Simulation summary

Hf3Ti3Ge2Si in P-62m, #189, (10-10)-oriented surface, 6.0 Å thick film
functional: DFT-HSE06
work function: 3.91 eV